Calculated properties

| Crystal | Symmetry | Case | Functional | Remark | Result |
|---|---|---|---|---|---|
| anation of [Cr(H2O)6]³⁺ by HO2⁻ in aqueous medium to yield [Cr(HO2)(H2O)5]²⁺ and H2O | - | ligand, in any protonation state: peroxide | PBE0-D3(BJ)/SMD//B3LYP-D4 with 12 explicit outer waters | the same calculation in ωB97M-V/SMD missed its lab check; the method's mean absolute error on like measurements is 2.2 log units | common logarithm of the equilibrium binding constant at 25 °C 7.7 |
| Zn-doped Σ9 (221)[1-10] symmetric tilt grain boundary in fcc Cu | - | on Cu sites, solute coverage 1.3 atoms/nm² | LAK + Landauer transport | the same calculation in r2SCAN missed its lab check on pure metals' clean boundaries; may not be converged | increase in resistance-area product over the clean boundary -0.006 fΩ m²; RA product 0.249 fΩ m²; mean electron reflection probability 22.1 %; Landauer conductance per unit area 0.8870 ×10¹⁵ S/m² |
| Al(CH3CH(CH2)CH3)2(ad) + ScBr3(ad) → Al(CH3CH(CH2)CH3)2Br(ad) + ScBr2(ad) on Al3Sc(111) (Al/Sc-terminated) | - | - | rev-vdW-DF2 | this method puts whole depositions too far uphill | reaction energy for separately adsorbed reactants and products 0.82 eV |
| LiF surface with (100) orientation | - | reaction Li* + F* + HBr(g) → LiBr* + HF(g) at a top Li atom (originally bonded to 5 F), 1.18 nm² surface cell | ωB97M-V//r²SCAN+rVV10 | not checked against measurements | energy change on ligand uptake 0.28 eV |
| rutile TiO2 | - | O vacancy next to Al on the Ti site, charge +2, spin 1/2, about C1 symmetry, nucleus: O with 2 Ti at 1.86 to 2.12 Å and 1 Al at 1.89 Å, 2.58 Å from the atom with the most spin | PBEsol on HSE06 geometries | the sign means little, as η is near 1 | oxygen-17 quadrupole coupling constant (QCC) -1.58 MHz |
| amorphous SiO2 surface bearing 4.1 OH per square nanometer | - | etch step (*O)SiF3 + COF2(g) → *OCOF + SiF4(g) (COF2 breaking the last Si-O back bond; once the site has reacted with 2 HF), reacting Si initially has nearest neighbors F at 1.56, 1.57 and 1.57 Å and O at 1.60 Å and loses its bond to the one at 1.60 Å, 1.45 nm² cell | transition-state theory on r²SCAN+rVV10 | this method missed its lab check on barriers; one patch of a glass that a learned potential made; one site of one small amorphous model; the surface is metastable, as it has a lower form | log₁₀[r(1 Torr, 25 °C)/s⁻¹] for reaction from the gas phase (r per free site) -21.2; log₁₀[r(1 Torr, 250 °C)/s⁻¹] for reaction from the gas phase (r per free site) -12.0; log₁₀[r(1 Torr, 600 °C)/s⁻¹] for reaction from the gas phase (r per free site) -6.9; base-10 logarithm of the first-order rate constant in s⁻¹ for reaction of the adsorbed reactant at 25 °C -17.8; base-10 logarithm of the first-order rate constant in s⁻¹ for reaction of the adsorbed reactant at 250 °C -5.6; base-10 logarithm of the first-order rate constant in s⁻¹ for reaction of the adsorbed reactant at 600 °C 0.9 |
| gas-phase dissociation GaMe(vinyl)⁻ → Ga(vinyl) + CH3⁻ | - | - | ωB97M-V//ωB97X-D3(BJ) | not checked against measurements | dissociation energy at 0 K 2.45 eV |
| the gas-phase ion-pair formation e⁻ + Hacac → CH3CCHC(O)CH3⁺ + OH⁻ + e⁻ | - | parent molecule: acetylacetone (enol) | r²SCAN-D4//ωB97X-D3(BJ) | not checked against measurements | thermochemical onset at 0 K 10.83 eV |
| Si(100)-(2×1):H with H–Si–Si–H dimers | - | surface Si atom (bonded to H and 2 Si, and to Cl of the adsorbate; level with the adsorbate-free surface's top heavy atom) beside reacted SnCl4 (split into Cl3Sn (on Si) and Cl (on Si)), adsorbate coverage of 0.85 per nm² | PBEsol ΔSCF on r²SCAN+rVV10 geometries | its lab check passed, but had no case like this; other products may be lower | BE(Si 2p3/2) relative to E_vac of the surface prior to adsorption (single-line experimental calibration) 104.94 eV; Si 2p3/2 binding energy shift relative to the substrate peak 0.95 eV |
| isolated slab with 6 metal-atom layers built from bulk P21/c Hf0.5Zr0.5O2 in the (100) orientation | - | Hf and Zr on alternating planes, each surface covered with 1 NH3 per 27 Å² cell | one-shot HSE06 on r²SCAN+rVV10 orbitals and geometries | not checked against measurements; sensitive to the arrangement of H | ionisation energy change ΔIE from the bare film (bulk band-edge reference, two-face average) -2.00 eV |
| SiH2F* dissociation to SiHF* + H* at the (211) surface of iridium | - | - | rev-vdW-DF2 | this method missed its lab check; a pose with a barely broken bond is lower; the saddle is mainly another motion than the bond's breaking | activation energy from the adsorbed reactant 0.12 eV |
| gaseous Ru(C6H6)(chd)⁻ | - | doublet, anion of: (benzene)(1,3-cyclohexadiene)ruthenium | ωB97X-D3(BJ) | more diffuse functions might bind the anion more; the ion is at best metastable | shortest central atom–ligand distance d(Ru–C) 2.093 Å; longest Ru–C distance from the central atom to a ligand 2.615 Å; C6H6-Ru-chd angle 176 degrees |
| m-HfO2 | - | Si on the Hf site | r²SCAN with HSE06 band edges | - | lowest value of q among the stable charge states -2 e |
| reaction MoO(PhEt)* → Mo(PhEt)* + O* on Mo(321) | - | PhEt: ethylbenzene | r²SCAN+rVV10//rev-vdW-DF2 | the same calculation in rev-vdW-DF2 missed its lab check | activation energy from the adsorbed reactant 1.02 eV |
| surface reaction SiF3I* → SiF3* + I* on the Ni-terminated δ-Ni2Si(100) surface (axes b < a < c) | - | - | harmonic transition-state theory on optB88-vdW//rev-vdW-DF2 | the same calculation in rev-vdW-DF2 missed its lab check on barriers; DFT didn't follow the whole path | log10(k_f/s⁻¹) at 200 °C 8.8; log10(k_f/s⁻¹) at 300 °C 9.4; log10(k_f/s⁻¹) at 400 °C 9.8; base-10 logarithm of the per-site reverse rate constant in s⁻¹ at 300 °C and unit coverages -3.4; log10 of the reaction probability per incident gas molecule at 300 °C -0.3 |
| CaNi2As2 | I4/mmm | r²SCAN geometry | r²SCAN with spin–orbit coupling + Boltzmann transport with a constant relaxation time | the same calculation in r2SCAN missed its lab check on Hall coefficients for a constant mean free path | low-field Hall coefficient R_0 for H ∥ a at T = 295 K 1.45 ×10⁻¹⁰ m³/C; normal Hall coefficient at 295 K in a weak magnetic field parallel to c (negative for n-type conduction) -0.443 ×10⁻¹⁰ m³/C; directionally averaged low-field Hall coefficient R_0 at T = 295 K 0.819 ×10⁻¹⁰ m³/C |
| Co | P63/mmc | free-standing (11-20) slab, 0.49 nm thick,, [0001] transport, 4 ML slab, 300 K | r²SCAN on rescaled PBEsol geometries | not checked against measurements | ballistic conductance per unit width 6.21 G₀/nm; G_ballistic/A 0.972 ×10¹⁵ S/m²; conductance per unit cross section relative to bulk in the ballistic limit 0.711; σ/σ_bulk in the constant relaxation time approximation with τ = τ_bulk 0.856; majority-spin fraction of the ballistic conductance 58 % |
| gas-phase dissociative electron attachment e⁻ + ZnH(OSiMe3) → ZnH + OSiMe3⁻ | - | - | B2GP-PLYP-D3(BJ)//ωB97X-D3(BJ) | not checked against measurements | thermochemical onset at 0 K 1.74 eV |
| gaseous YCl3(SMe2) | - | name: trichloro(dimethyl sulfide)yttrium | ωB97M-V//ωB97X-D3(BJ) | not checked against measurements | VIE 10.68 eV; IE_ad 9.33 eV; adiabatic EA with the anion optimized to a complex of weakly interacting fragments 1.28 eV |
| the reaction C2H2* → CHC* + H* on Si-terminated C49-TiSi2(021) (axes a < c < b) | - | - | harmonic transition-state theory on r²SCAN+rVV10//rev-vdW-DF2 | the same calculation in rev-vdW-DF2 missed its lab check on barriers | log10(k_f/s⁻¹) at 200 °C 8.4; log10(k_f/s⁻¹) at 300 °C 9.3; log10(k_f/s⁻¹) at 400 °C 9.9; base-10 logarithm of the per-site reverse rate constant in s⁻¹ at 300 °C and unit coverages 9.1; log10 of the reaction probability per incident gas molecule at 300 °C 0.0 |
| GaAs (111)B (clean, 2x2 reconstruction) | - | neutral C atom on As's site, 1.66 nm² surface cell | r²SCAN+rVV10 | - | mean length of the C atom's bonds to the host (in an adatom's place) 1.92 Å; mean length of the C atom's bonds to the host (in the top atomic layer (a site that bears an adatom)) 2.03 Å; mean length of the C atom's bonds to the host (in the top atomic layer (a threefold site)) 1.98 Å; mean C–host bond length d_avg at a site in the third atomic layer 2.01 Å; mean length of the C atom's bonds to the host (in the fifth atomic layer) 2.04 Å |
| a regular Si-O bond near the interface of amorphous SiO2 on amorphous InGaZnO4 | - | 0.1 Å into the amorphous InGaZnO4 from interface 2, total charge 0, reaction: Si-O + HF → Si-F + H-O | DFT-HSE06 | one path at one site in one model; may include a change elsewhere in the stack; not checked against measurements | E_a,fwd 1.42 eV; E_a,rev 1.14 eV; energy difference between final and initial states, E_f − E_i 0.28 eV |
| a Si dangling bond (backed by three O) near the interface of SiO2 on Si0.75Ge0.25(001) strained to Si | - | 3.6 Å into the amorphous SiO2 from interface 2, total charge 0, reaction: Si-F + H2O → Si-OH + HF | DFT-r2SCAN | one path at one site in one model; not checked against measurements | initial-state energy relative to the isolated neutral passivated site and gas-phase H2O -0.26 eV; energy of the activated complex (ref. charge-neutral passivated site alone and free H2O) 1.03 eV |
| +2 charge state of the peroxide created when holes self-trap in amorphous InGaZnO4 with its density lowered to 5.53 g/cm³ | - | no more than a few Å from an O site at the VB top that originally had one Ga–O bond of 1.84 Å and Zn–O bonds of 1.87 and 1.91 Å, Fermi level at E_c, defect-free film taken as zero | DFT-HSE06 | a learned potential made the glass; not checked against measurements, and a related check on crystals missed; one site in one model | charged-state formation energy (q = +2) 3.43 eV |
| amorphous In-Zn oxide (In:Zn = 1:3) | - | O atom (bonded to 1 In and 3 Zn at 1.98 to 2.12 Å), defect-free, quenched sample 4 | LAK on r²SCAN geometries | such values missed their lab check; a learned potential made the glass; the sign means little, as η is near 1 | ¹⁷O quadrupole coupling constant (C_Q) 1.20 MHz |
| an isolated pair of neutral Se and Ta atoms | - | lowest electronic state found, spin-unrestricted | scalar-relativistic r²SCAN | - | N↑ − N↓ at 0.35 Å separation 1; N↑ − N↓ at 0.4 Å separation 1; N↑ − N↓ at 0.45 Å separation 1; N↑ − N↓ at 0.5 Å separation 1; N↑ − N↓ at 0.6 Å separation 1; N↑ − N↓ at 0.7 Å separation 1 |
| gaseous ClF2 | - | name: chlorine difluoride | binary-encounter-Bethe (BEB) theory on Hartree-Fock orbitals with an ωB97M-V threshold | not checked against measurements | maximum total electron-impact ionization cross section 4.70 Å²; electron impact energy at maximum σ_ion 107 eV |
| gaseous GaMe2(CH2tBu) | - | name: dimethyl(neopentyl)gallium | ωB97X-D3(BJ) | - | zero-point energy 6.025 eV |
| wurtzite GaN | P63mc | interstitial W, net spin 1 μB at charge +3 and 2 μB at charge +2, in a metastable form at charge +3 | DFT-r2SCAN | such values missed their lab check | full width at half maximum of the emission band at 0 K for electron capture at charge +3 0.40 eV |
| bare tungsten(110) | - | reaction Hf(NMe2)4 → Hf(NMe2)3* + NMe2* (Hf(NMe2)4 = tetrakis(dimethylamido)hafnium) at a full inhibitor layer of benzotriazole (bound by benzotriazole → C6H5N3*; 2.0 per nm²), surface cell area 1.48 nm², p = 10 Pa | transition-state theory on optB88-vdW//r²SCAN+rVV10 | not checked against measurements; with estimated vibrations | log10(r_net / s⁻¹) per site at 150 °C, competing reactions neglected -16.3; log10(r_net / s⁻¹) per site at 250 °C, competing reactions neglected -14.5; log10(r_net / s⁻¹) per site at 350 °C, competing reactions neglected -13.3 |
| layered hexagonal (held flat) AlN with La on 8.33% of the cation sites | - | clamped to the wurtzite phase's (0001) plane at 0% biaxial strain, one quasi-random Al44La4N48 cell | r²SCAN+rVV10 | not checked against measurements | unit-cell dimension a 3.179 Å; c-axis lattice constant 4.756 Å |
| Re segregant at the coincidence interface between Mo(110) and β-Si3N4(0001) | - | 1 solute per 1.05 nm², 15:2 surface unit cell match, twist angle 19.5°, Si3N4 strain 3.6% and 1.5% | DFT-PBEsol | not checked against measurements; an idealized interface, with no sites tried inside the Si3N4 | E_seg at the most favorable segregation site, relative to a substitutional site in bulk Mo (negative if bound) -0.43 eV |